Computed values

amorphous Ga-Zn oxide (Ga:Zn = 1:1), O atom (neighbours Ga at 1.82 Å (which has 4 O), Ga at 1.83 Å (4 O), Zn at 1.96 Å (4 O)), defect-free, quenched sample 3, 1 eV broadening, energy scale calibrated to ZnO's measured peak | r2SCAN with a full core hole (remark: such values missed their lab check; a learned potential made the glass) | X-ray absorption onset E_onset at the O K edge (0.25 Mb criterion): 532.85 eV | centre of gravity of the oxygen K-edge X-ray absorption spectrum over 528–548 eV: 538.67 eV | energy of the absorption maximum in the single-peaked O K-edge spectrum: 536.4 eV
wurtzite GaN [P63mc], Al on Ga's site next to interstitial Li, charge +1, atom: N with 1 Al at 1.92 Å, 1 Li at 1.97 Å and 3 Ga at 2.00 to 2.02 Å, 1.9 Å from the defect | r2SCAN | net Bader charge on N in the ground state: -1.84 e | Δq_Bader(N) relative to the pristine bulk: -0.23 e